Computed values

theta-alumina, aluminum–oxygen divacancy (VAl–VO), charge +2, spin 3/2, on the Al site with 4 O at a mean 1.77 Å and the O site with 3 Al at a mean 1.83 Å, about Cs symmetry, nucleus: Al with 6 O at 1.85 to 1.93 Å, part of the defect, 3.52 Å from the atom with the most spin by DD-PBE0 on HSE06 geometries (remark: the ground state is unsure) => e²qQ/h of ²⁷Al -6.87 MHz, N↑ − N↓ in the atom's Voronoi cell -0.023 electrons
wurtzite AlN [P63mc], O on N's site, charge 0, spin 1/2, about Cs symmetry, nucleus: Al with 4 N at 1.89 to 1.92 Å, 2.95 Å from the atom with the most spin by HSE06 (remark: this charge is never the stable one) => e²qQ/h of ²⁷Al -2.55 MHz, asymmetry parameter η 0.49, N↑ − N↓ in the atom's Voronoi cell 0.056 electrons, s-orbital spin population in the atom's PAW sphere -0.001 electrons, local p-channel spin population (PAW-sphere projection) 0.004 electrons, Nd↑ − Nd↓ in the atom's PAW sphere 0.006 electrons